Computed values

- Ge3Sb4 (P31c): PBEsol min. optical phonon freq. at Γ (imag. as negative) 21.92 cm^-1
- In7BAs8 (Pmm2): PET-OMAD-S (machine-learned potential) min. optical phonon freq. at Γ (imag. as negative) 34.02 cm^-1
- CuInSe2 (copper indium selenide) (P-4m2), external pressure of 1 GPa: vdW-DF2 min. optical phonon freq. at Γ (imag. as negative) 45.33 cm^-1
- GeIn2O7Si (Cm): SevenNet-0 (machine-learned potential) min. optical phonon freq. at Γ (imag. as negative) 93.94 cm^-1
- Al2PSb (P-4m2): PBEsol min. optical phonon freq. at Γ (imag. as negative) 92.16 cm^-1
- Ta2O5 (ditantalum pentoxide) (Cmmm): PBE min. optical phonon freq. at Γ (imag. as negative) -28.01 cm^-1, ⟨ε∞⟩ 5.455, orientationally averaged refractive index in the long-wavelength limit 2.336 [experimental value: Ta2O5 (phase not stated): electronic permittivity = 4.84 (refractive index squared), refractive index = 2.24 (single crystal, at 514.5 nm)]
- CuPt-ordered In0.5Ga0.5Sb (R3m), ε_biax = +1.5% in the (0001) plane: WC min. optical phonon freq. at Γ (imag. as negative) 36.02 cm^-1
- CGa2S (P3m1), ε_biax = +2.4% in the (10-10) plane: PET-MAD-S 1.6 (machine-learned potential) min. optical phonon freq. at Γ (imag. as negative) 109.4 cm^-1
- cinnabar mercury(II) telluride: rev-vdW-DF2 min. optical phonon freq. at Γ (imag. as negative) 24.59 cm^-1
- MgS (magnesium monosulfide) (P3m1), ε_biax = -1% in the (0001) plane: r2SCAN min. optical phonon freq. at Γ (imag. as negative) 35.40 cm^-1, ⟨ε∞⟩ 3.766, orientationally averaged refractive index in the long-wavelength limit 1.941, birefringence (ne − no) 0.009 [experimental value: unstrained MgS (B1, Fm-3m): refractive index = 2.271 (at 589 nm); unstrained MgS (rock-salt, Fm-3m): electronic permittivity = 5.11]
- W3Hf4MoSi8 (Pm): MACE-MPA-0 (machine-learned potential) (remark: doubtful: it relaxed to a cell whose proportions differ from the given one's by over 8%) min. optical phonon freq. at Γ (imag. as negative) 66.54 cm^-1
- ordered Mg0.5Cd0.5Te (P-4m2): PBEsol min. optical phonon freq. at Γ (imag. as negative) 42.58 cm^-1